First-principles data

With revTPSS, we obtain for TiTaWCo₉ (No. 156) (-2.4% uniaxial deformation along [0001]) a calculated Eg of 0.0 eV.